Simulation summary

We ran DFT-HSE06 on ScAl3N4 [P3m1] and found that its theoretical smallest direct gap is 4.356 eV.
We ran PET-MAD-S 1.6 (machine-learned potential) on N3Nb2Ta [No. 12] and found that its formation energy is -1.14 eV/atom.